compound; space group; system; method; remark; result
wurtzite MgS; P63mc; started as wurtzite; vdW-DF3-opt2; -; calculated smallest direct gap 3.346 eV
Hf3B4; Immm; at 5 GPa; v2-sregTM; doubtful: the average over energy may be far from the value at the Fermi level itself, and can even change the other way; average DOS within approximately ±0.2 eV of the Fermi level 0.354 states/eV per atom